DFT results

With r²SCAN, we obtain for 1T-SnSeS a powder d of 13.2 pm/V, a largest d with pump and harmonic polarised alike of 17.6 pm/V and a Miller ratio of 0.040 pm/V.
With r²SCAN, we obtain for SrBi2Ta2O9 in Aea2 a powder d of 4.19 pm/V, a largest d with pump and harmonic polarised alike of 6.85 pm/V and a Miller ratio of 0.060 pm/V.
Calculations on triclinic SrAg2GeSeS3 in P1 with r²SCAN yield a powder d of 7.69 pm/V, a largest d with pump and harmonic polarised alike of 11.2 pm/V and a Miller ratio of 0.051 pm/V.
With r²SCAN, we obtain for orthorhombic La3InS6 in P21212 a powder d of 1.36 pm/V, a largest d with pump and harmonic polarised alike of 1.86 pm/V and a Miller ratio of 0.006 pm/V.
With r²SCAN, we obtain for Cd2TeS in P-4m2 a powder d of 25.5 pm/V, a largest d with pump and harmonic polarised alike of 34.9 pm/V and a Miller ratio of 0.140 pm/V.
Calculations on NbRhSn in F-43m with r²SCAN yield a powder d of 147 pm/V, a largest d with pump and harmonic polarised alike of 201 pm/V, a refractive index of 4.656 and a Miller ratio of 0.017 pm/V.
Calculations on β-cuprous aluminum tetrachloride with r²SCAN yield a powder d of 0.84 pm/V, a largest d with pump and harmonic polarised alike of 1.60 pm/V and a Miller ratio of 0.103 pm/V.
Calculations on orthorhombic HgZnS2 in Pmn21 with r²SCAN yield a powder d of 16.4 pm/V, a largest d with pump and harmonic polarised alike of 34.7 pm/V and a Miller ratio of 0.080 pm/V.